Calculated properties

r2SCAN gives VIr2B2 (space group Cc) (remark: the magnetic order is undecided) a magnetic moment of 0.00 μB per atom. r2SCAN+rVV10 gives SrY2Se4 (space group P2/m, no. 10) an electron effective mass of 0.45 electron masses.